{"formula": "CsZn2AlTe4", "sg": "Ama2", "xc": "DFT (r2SCAN)", "density [g/cc]": 4.60, "cohesion energy [eV/atom]": 2.77}